We ran v2-sregTM on the orthorhombic CaAuIn (100) surface [Pnma] (slab thickness = 14.6 Å) and found that its work function φ is 2.9 eV.

When the hexagonal La3CSb (10-10) surface [P6_3/mmc] (slab thickness = 12.1 Å) is calculated with hybrid DFT (HSE06), the work function φ is 3.0 eV.